First-principles data

## cubic SmCd3 in No. 221
isotropic Eliashberg theory in r²SCAN results
r2SCAN superconducting transition temperature from isotropic Eliashberg theory: 3.9 K